Compound  System  Theory  Remark  Length of the shortest molybdenum–molybdenum bond [angstrom]  Longest Mo-Mo bond distance [angstrom]  d(Mo–N_ads) [angstrom]
clean Mo(110) surface  surface Mo atom (bonded to 10 Mo, and to N of the adsorbate; level with the adsorbate-free surface's top heavy atom) beside reacted trisilylamine (split into H7NSi3 (on Mo) and 2 × H (on Mo)), surface concentration Γ = 0.89 nm⁻²  r2SCAN+rVV10  other products may be lower  2.63  3.13  2.29